Simulation summary

With r2SCAN+D3(BJ)-ATM, we obtain for trigonal RaInO6I (P312, no. 149) (remark: without LO-TO splitting) a highest optical phonon frequency at Γ of 694 cm^-1. With PBEsol, we obtain for tetragonal HfTi2Al4 (I4/mmm, no. 139) (remark: without LO-TO splitting) a highest optical phonon frequency at Γ of 414 cm^-1. With PBEsol, we obtain for hexagonal KAlSi (P6_3/mmc, no. 194) (remark: doubtful) a static εr of 18. With HSE06, we obtain for trigonal Hf2Ru3Sn (P-3m1, no. 164) (remark: doubtful) a CBM effective mass of 0.40 m₀. Calculations on Ba3MoO6 (C2/m) (+0.75% biaxial strain in the (001) plane) with PBEsol yield a static εr of 47. With PET-OMAD-S (machine-learned potential), we obtain for cubic MgY3N (Pm-3m, no. 221) a bulk modulus B of 75 GPa. With r2SCAN+SOC, we obtain for MgGa (P-6m2) a N(E) within ~0.2 eV of EF of 0.342 states/eV per atom and an average vF of 12.78 10⁵ m/s. Calculations on cubic Ba2HgGe (Fm-3m, no. 225) (on the lattice of Sr2HgGe) with PET-OMAD-S (machine-learned potential) (remark: without LO-TO splitting) yield a highest optical phonon frequency at Γ of 122 cm^-1. With r2SCAN, we obtain for cubic ZrFe4Pd (F-43m, no. 216) a lowest zone-center optical phonon frequency (negative if imaginary) of 121.3 cm^-1. With r2SCAN, we obtain for MgSc2Pd3 (P4/mmm) (+3.6% uniaxial strain along [110], other dimensions held) a ⟨dNN⟩ of 2.810 Å, a shortest Mg–X distance (X in the first shell) of 2.807 Å and a longest center-to-vertex distance in the Mg coordination polyhedron of 3.335 Å. With LDA, we obtain for trigonal TiZr2S3Se3 (P3m1, no. 156) an average volume per atom of 21 Å^3/atom. With PBEsol, we obtain for β-zirconium monosilicide (-1.2% uniaxial strain along [010]) (remark: doubtful) an average vF of 4.679 10⁵ m/s. With HSE06, we obtain for rhombohedral In2B5P3As4 (R3m, no. 160) a calculated Eg of 0.0 eV. Calculations on trigonal TiNb5Al2C4 (P3m1, no. 156) with PBEsol yield a N(E) within ~0.4 eV of EF of 0.316 states/eV per atom, a shear modulus (VRH average) of 143.2 GPa, a modulus of elasticity (Hill average) of 347.4 GPa, a second-order elastic constant C11 of 397.3 GPa, a second-order elastic constant C12 of 97.09 GPa and a second-order elastic constant C13 of 124.5 GPa. With PBE0, we obtain for monoclinic strontium nitride (Sr3N2) (C2/m, no. 12) an average volume per atom of 21 Å^3/atom. Calculations on MgTiIrAl (F-43m) with r2SCAN yield a calculated Eg of 1.1 eV. With evGW@r2SCAN, we obtain for rhombohedral RbAg2YCl6 (R-3, no. 148) a calculated Eg of 6.5 eV. Calculations on tetragonal BeAu2GeO4 (I-4, no. 82) with r2SCAN yield an average volume per atom of 12 Å^3/atom. With PET-OMAD-S (machine-learned potential), we obtain for rhombohedral CsLi2LaI6 (R3, no. 146) an average volume per atom of 38 Å^3/atom. With r2SCAN+rVV10, we obtain for orthorhombic Ga3AlP2Sb2 (Cmm2, no. 35) an orientationally averaged effective hole mass (harmonic average) of 0.163 m₀. With PBEsol, we obtain for cubic CuAl3 (Pm-3m, no. 221) (on the lattice of TiAl3) a λep of 0.562 and a mean free path of electrons at room temperature of 10.24 nm. Calculations on tetragonal Pt2AgGa (P4/mmm, no. 123) with mBEEF yield a N(E) within ~0.2 eV of EF of 0.226 states/eV per atom and an average vF of 10.77 10⁵ m/s. With optB88-vdW, we obtain for hexagonal BaAl2Sn3 (P6/mmm, no. 191) (remark: doubtful) a N(E) within ~0.2 eV of EF of 0.519 states/eV per atom. With PBEsol, we obtain for hexagonal NaGaGe (P6_3/mmc, no. 194) an average volume per atom of 23 Å^3/atom.